the reaction RuCp2(g) + 5 N2H4(g) → Ru(s) + 10 HCN(g) + 10 H2(g) by rev-vdW-DF2 (remark: this method missed its lab check, putting depositions too far uphill) → electronic reaction energy 10.66 eV, reaction free energy with each gas at 1 bar (200 °C) -1.78 eV, reaction free energy with each gas at 1 bar (300 °C) -3.78 eV, reaction free energy with each gas at 1 bar (400 °C) -5.82 eV
reaction MoCl5(g) → Mo(s) + 5/2 Cl2(g) by optB88-vdW//rev-vdW-DF2 (remark: this method missed its lab check, putting depositions too far uphill) → electronic reaction energy 5.21 eV, reaction free energy with each gas at 1 bar (200 °C) 4.32 eV, reaction free energy with each gas at 1 bar (300 °C) 4.14 eV, reaction free energy with each gas at 1 bar (400 °C) 3.98 eV